Calculated properties

Formula; Functional; Remark; Result
calcium(111) deposited on potassium chloride (001) (rock salt type); r2SCAN+rVV10; this method failed a lab check: a work of adhesion's change between two substrates; "work of interfacial separation per unit area 0.250 J m⁻²; Wad (capped at 2γ_metal) 0.250 J m⁻²; equilibrium contact angle 124 °"
I41/a CaZnF4(001) on Fd-3m Si(110), fit 4; r2SCAN+rVV10; -; "interface separation energy 1.31 J m⁻²; minimum atom–atom distance between film and substrate 1.67 Å; interface dipole Δ -0.574 eV"
tetragonal lithium hydroxide (001) on a cubic carbon(100) substrate; r2SCAN+rVV10; -; "interface separation energy 0.309 J m⁻²; minimum atom–atom distance between film and substrate 2.51 Å; interface dipole Δ -0.586 eV"
trigonal tantalum hemicarbide (01-11) on a cubic CoGa(110) substrate; r2SCAN+rVV10; -; "interface separation energy 3.34 J m⁻²; minimum atom–atom distance between film and substrate 2.00 Å; work function of Ta2C minus that of CoGa -0.518 eV"